First-principles data

We ran r²SCAN+rVV10 on the NO/monoclinic ZrO<sub>2</sub>(-111) adsorption system, bare surface (adsorbed without dissociation, 0.75/nm²) and found that its closest bonding distance of adsorbate N to surface Zr is 2.50 angstrom and its largest-magnitude change in N-O bond length on adsorption (signed) is -0.004 angstrom.